Calculated properties

Task: estimate the MACE-MPA-0 (machine-learned potential) result for Y2AuZn (P4/mmm, tetragonal).
Answer: E_f -0.62 eV atom⁻¹

Task: estimate the r²SCAN+D3(BJ)-ATM result for CaMg5P4 (P-3m1) (+2.4% biaxial strain in the (0001) plane).
Answer: direction-averaged optical dielectric constant 7.495, static refractive index n(0) averaged over directions 2.738 and Δn (n_e − n_o) 0.054

Q: What does PET-MAD-S 1.6 (machine-learned potential) give for SrGeTe2 (R-3m, rhombohedral) (remark: without LO-TO splitting)?
A: The top zone-centre optical mode is 156 cm⁻¹.

Q: What does GGA-PBEsol give for AuIn (P6_3/mmc, hexagonal)?
A: The e-ph resistivity at 300 K (I ∥ ab) is 9.846 micro-ohm cm, the phonon resistivity ρ_ph parallel to c at T = 300 K is 14.37 micro-ohm cm, the EPC constant λ is 0.626 and the mean free path l_e of conduction electrons at 300 K is 9.485 nm.

Q: What does r²SCAN give for FrNa2I2Br (Cm, monoclinic)?
A: The lowest Γ-point phonon frequency excluding acoustic modes (imaginary reported as negative) is 24.04 cm⁻¹, the direction-averaged optical dielectric constant is 2.981 and the static refractive index n(0) averaged over directions is 1.726.

Q: What does EAM (force field) give for MgPt5 (Cmmm, orthorhombic)?
A: The volume is 15.4 Å³/atom.

Task: estimate the MACE-MPA-0 (machine-learned potential) result for Mg2CdZnS4 (P-4m2, tetragonal).
Answer: modulus of rigidity (Hill average) 20.79 GPa, E_Hill 55.74 GPa, C11 94.72 GPa, C12 29.73 GPa, C13 50.07 GPa and C33 74.88 GPa

Q: What does HSE give for SrPtAgGe2 (I-4m2) (remark: without LO-TO splitting)?
A: The top zone-centre optical mode is 208 cm⁻¹.

Task: estimate the r²SCAN result for SrAg4Sb2 (R-3m) (remark: without LO-TO splitting).
Answer: top zone-centre optical mode 140 cm⁻¹

Task: estimate the PET-OMat-S (machine-learned potential) result for HfTaZn2 (P4/mmm, tetragonal).
Answer: modulus of rigidity (Hill average) 50.97 GPa, E_Hill 134.6 GPa, C11 179.7 GPa, C12 105.4 GPa, C13 98.99 GPa and C33 159.5 GPa

Task: estimate the r²SCAN result for Li3Zn (P-6m2, hexagonal).
Answer: theoretical density 2.076 g/cm^3, average nearest-neighbor distance 2.811 Å, lattice constant a 2.873 Å, c lattice constant 9.647 Å and ⟨d⟩ from the Li site to its 12 NNs 2.924 Å

Q: What does GGA-PBEsol give for MoRh2 (Immm, orthorhombic)?
A: The near-Fermi-level density of states (DOS, window half-width ≈ 0.2 eV) is 1.070 states/eV per atom, the mean carrier speed at the Fermi energy is 3.871 10⁵ m/s, the modulus of rigidity (Hill average) is 138.6 GPa, the E_Hill is 359.8 GPa, the directionally averaged bare plasma frequency is 6.620 eV and the bulk resistivity × MFP, directional mean is 5.855 10⁻¹⁶ Ω m².